[PET-OMAD-S+D3(BJ) (machine-learned potential)] zinc silicon nitride (ZnSiN2) in R3m, No. 160: Hill shear modulus = 93.14 GPa, polycrystalline Young's modulus (Hill) = 240.4 GPa, second-order elastic constant C11 = 341.0 GPa, second-order elastic constant C12 = 120.5 GPa, second-order elastic constant C13 = 104.7 GPa, second-order elastic constant C33 = 382.4 GPa
[rev-vdW-DF2] HfCrPt4 in Pmmm, on the lattice of HfMoPt4: DOS within ~0.2 eV of E_F = 0.763 states/eV per atom, spin polarization near E_F = 24.79 %, largest local spin magnetic moment μ_spin = 2.146 Bohr magnetons
[GGA-PBEsol] Ca3Ag2Ge in P4/mmm, No. 123: ρλ product along [001] = 25.30 10⁻¹⁶ Ω m²
[GGA-PBEsol] MgTaRh2 in P4/mmm, No. 123, with the lattice vectors of MgWRh2: mean nearest-neighbour distance = 2.696 Å, Ta-site bond length averaged over the 12 nearest neighbours = 2.741 Å